Relaxed structures from a DFT study of an O vacancy holding one H in amorphous In2O3 (in cells of 150 atoms)

They can include metastable forms and reference structures, such as a clean host or a free molecule. Learned potentials proposed many of the starting structures, and made any amorphous part.

A periodic cell (HIn60O89, charge +1), relaxed in r2SCAN:
150
Lattice="12.5495 0 0 0 12.5495 0 0 0 12.5495" pbc="T T T"
In 5.448 12.183 0.043
O 10.543 7.548 0.14
In 11.409 12.114 0.126
In 9.033 6.069 0.349
O 7.356 4.804 0.481
In 12.475 8.312 0.507
O 10.174 4.103 0.596
In 5.593 5.778 0.599
O 3.845 4.659 0.685
In 3.369 9.021 0.661
O 5.257 10.174 0.666
O 1.77 2.183 0.891
In 12.255 3.303 0.94
O 1.92 7.425 0.864
O 11.289 10.076 0.961
O 7.603 7.698 1.092
In 9.295 9.223 1.094
O 9.97 0.566 1.199
O 1.053 4.877 1.223
In 1.868 12.468 1.313
O 7.371 2.537 1.8
In 7.982 0.384 1.909
O 1.943 10.258 1.927
O 12.493 12.35 2.137
O 5.862 12.418 2.128
In 2.685 3.663 2.226
O 8.023 10.691 2.177
In 9.152 3.607 2.51
O 9.311 5.811 2.498
O 12.355 8.067 2.638
O 4.256 8.753 2.651
O 4.366 2.606 2.761
O 11.316 2.957 2.832
O 5.864 5.833 2.817
In 5.941 10.209 2.78
In 1.468 6.745 2.918
In 12.332 10.281 2.875
In 10.949 0.784 3.096
O 9.444 8.39 3.138
O 2.593 0.199 3.27
In 7.677 6.941 3.315
In 6.029 3.598 3.445
O 9.03 1.381 3.535
O 3.015 5.393 3.547
In 4.617 0.686 3.632
In 10.823 6.906 3.78
In 4.433 7.043 3.821
O 10.547 11.112 3.806
In 2.773 10.039 3.956
O 6.806 8.733 4.129
O 1.5 2.999 4.215
O 7.894 3.962 4.152
In 8.672 10.058 4.186
O 4.64 11.102 4.203
O 0.256 5.813 4.352
O 2.415 7.962 4.504
O 6.173 1.743 4.702
In 12.032 3.831 4.653
O 0.753 10.692 4.76
In 1.546 0.911 4.914
O 10.405 5.161 4.933
O 7.447 11.601 5.026
O 11.905 0.952 5.063
In 8.067 1.047 5.289
O 4.787 4.042 5.429
In 2.66 4.308 5.454
O 7.464 6.312 5.543
O 11.338 8.052 5.506
In 11.334 11.493 5.655
O 4.89 7.197 5.846
O 3.765 0.806 5.854
In 8.726 4.63 5.938
O 8.8 9.479 6.236
O 3.178 10.071 6.223
In 0.285 6.888 6.314
In 4.823 11.408 6.288
In 5.262 2.221 6.559
O 8.89 2.5 6.56
In 7.048 8.124 6.606
O 9.659 12.459 6.594
O 11.758 3.448 6.676
In 3.164 7.943 6.688
In 5.615 5.389 6.794
O 2.065 5.893 6.767
O 1.35 12.547 6.801
In 1.255 10.481 7.027
In 10.875 1.625 7.096
O 2.353 3.078 7.139
In 7.876 11.246 7.121
O 6.224 0.224 7.218
In 10.384 8.411 7.342
O 11.643 10.323 7.316
O 6.069 9.966 7.388
O 1.28 8.432 7.598
O 6.442 3.591 7.826
In 2.632 1.136 7.941
O 11.587 6.657 8.031
O 8.993 4.79 8.053
O 6.263 6.754 8.188
O 8.582 7.712 8.174
In 11.189 4.628 8.41
O 4.152 5.174 8.396
O 11.867 0.399 8.538
O 4.438 2.024 8.563
In 8.286 2.748 8.624
In 2.161 4.624 8.687
O 3.763 8.424 8.709
O 3.823 11.804 8.877
O 8.642 10.897 9.017
O 10.432 2.627 9.139
In 10.844 11.189 9.101
H 1.297 10.586 9.21
In 5.66 0.547 9.325
O 0.399 3.828 9.315
In 4.968 10.035 9.327
In 7.804 5.894 9.391
O 7.677 0.981 9.49
O 10.565 9.062 9.49
In 5.014 3.747 9.719
In 4.735 6.873 9.794
In 1.835 8.444 9.768
In 12.493 1.856 9.877
In 8.408 8.947 9.878
O 1.959 1.151 10.007
O 2.543 6.498 10.249
O 6.246 8.6 10.188
O 10.803 5.227 10.445
In 10.959 7.248 10.476
O 8.124 3.55 10.636
O 5.962 5.392 10.645
O 5.996 11.472 10.614
In 2.286 11.63 10.615
O 2.973 3.924 10.674
O 8.681 7.008 10.897
In 8.253 12.002 10.869
O 10.343 12.025 10.919
O 0.251 8.074 11.039
O 3.037 9.703 11.139
O 5.245 2.201 11.246
In 10.129 3.406 11.17
In 3.059 2.15 11.7
O 11.748 2.163 11.805
O 8.273 9.934 11.827
In 2.37 5.633 12.134
O 0.82 11.921 12.059
In 6.461 8.773 12.249
O 3.449 0.114 12.307
In 7.021 2.804 12.289
O 4.713 7.462 12.299
O 7.347 0.585 12.397

A periodic cell (HIn60O89, charge +1), relaxed in HSE06:
150
Lattice="12.5495 0 0 0 12.5495 0 0 0 12.5495" pbc="T T T"
In 5.452 12.171 0.044
O 10.519 7.541 0.147
In 11.41 12.051 0.137
O 7.308 4.832 0.445
In 8.992 6.083 0.354
In 12.454 8.277 0.518
O 10.171 4.14 0.591
O 3.837 4.696 0.695
In 5.574 5.809 0.669
In 3.363 9.015 0.69
O 5.26 10.174 0.681
O 1.79 2.195 0.884
In 12.245 3.322 0.931
O 1.908 7.423 0.892
O 11.29 10.044 0.976
O 7.595 7.719 1.088
In 9.283 9.22 1.105
O 9.99 0.524 1.198
O 1.054 4.866 1.2
In 1.862 12.486 1.33
O 7.421 2.552 1.78
In 7.995 0.39 1.888
O 1.964 10.272 1.962
O 12.492 12.321 2.147
O 5.874 12.434 2.124
In 2.695 3.667 2.21
O 8.023 10.692 2.189
In 9.162 3.635 2.509
O 9.262 5.825 2.494
O 12.344 8.059 2.642
O 4.265 8.737 2.665
O 4.384 2.639 2.769
O 11.309 2.95 2.816
In 5.945 10.211 2.779
O 5.863 5.843 2.85
In 1.453 6.745 2.934
In 12.345 10.27 2.888
In 10.956 0.771 3.09
O 9.433 8.39 3.147
O 2.588 0.279 3.266
In 7.666 6.969 3.325
O 9.035 1.332 3.529
In 6.037 3.597 3.479
O 2.993 5.387 3.544
In 4.615 0.702 3.611
In 10.808 6.913 3.792
In 4.402 7.027 3.83
O 10.567 11.086 3.827
In 2.779 10.01 3.966
O 6.817 8.757 4.135
O 1.488 3.011 4.236
O 7.903 3.916 4.161
In 8.678 10.07 4.191
O 4.623 11.111 4.168
O 0.233 5.82 4.352
O 2.408 7.951 4.508
In 12.027 3.838 4.636
O 6.163 1.731 4.714
O 0.771 10.664 4.768
In 1.556 0.928 4.935
O 10.377 5.134 4.868
O 7.447 11.604 5.047
O 11.923 0.931 5.051
In 8.066 1.051 5.276
O 4.786 4.036 5.442
In 2.664 4.297 5.455
O 7.474 6.313 5.534
O 11.335 8.038 5.512
In 11.347 11.503 5.662
O 4.864 7.172 5.837
O 3.781 0.789 5.857
In 8.731 4.623 5.928
O 8.806 9.48 6.234
O 3.207 10.062 6.222
In 4.857 11.401 6.236
In 0.299 6.898 6.309
In 5.252 2.207 6.568
O 8.859 2.492 6.571
O 11.705 3.443 6.641
In 7.065 8.124 6.591
O 9.664 12.463 6.58
In 3.179 7.943 6.711
In 5.603 5.385 6.8
O 2.057 5.873 6.757
O 1.375 12.532 6.809
In 1.271 10.467 7.005
In 10.843 1.632 7.104
O 2.385 3.044 7.129
In 7.89 11.248 7.121
O 6.208 0.195 7.23
In 10.387 8.408 7.34
O 11.659 10.333 7.316
O 6.08 9.963 7.362
O 1.304 8.431 7.602
O 6.423 3.583 7.822
In 2.649 1.108 7.959
O 8.969 4.798 8.042
O 11.574 6.642 7.975
O 6.247 6.784 8.145
O 8.576 7.737 8.172
In 11.187 4.631 8.384
O 4.142 5.176 8.396
O 11.833 0.417 8.544
O 4.445 2.006 8.578
In 8.272 2.762 8.638
In 2.173 4.584 8.662
O 3.766 8.441 8.733
O 3.819 11.792 8.943
O 8.653 10.898 9.014
O 10.421 2.655 9.121
In 10.852 11.185 9.099
O 0.403 3.813 9.247
H 1.303 10.558 9.242
In 5.667 0.534 9.323
In 7.791 5.944 9.343
In 5.007 10.04 9.283
O 7.674 0.976 9.476
O 10.569 9.052 9.478
In 5.012 3.749 9.717
In 4.735 6.873 9.782
In 1.84 8.454 9.807
In 12.489 1.87 9.863
In 8.419 8.957 9.886
O 1.943 1.141 10.007
O 6.252 8.608 10.186
O 2.578 6.525 10.287
O 10.842 5.242 10.406
In 10.943 7.252 10.495
O 5.995 5.402 10.554
O 6.006 11.469 10.612
In 2.292 11.623 10.649
O 8.146 3.502 10.662
O 2.969 3.918 10.667
O 8.692 7 10.874
In 8.26 12.013 10.861
O 10.348 11.98 10.928
O 0.24 8.045 11.054
In 10.142 3.458 11.157
O 2.973 9.693 11.211
O 5.244 2.238 11.259
In 3.054 2.143 11.684
O 11.759 2.24 11.774
O 8.274 9.929 11.828
In 2.368 5.642 12.14
O 0.823 11.953 12.081
In 6.455 8.787 12.242
O 3.459 0.122 12.317
In 7.019 2.815 12.293
O 4.736 7.473 12.333
O 7.34 0.575 12.39
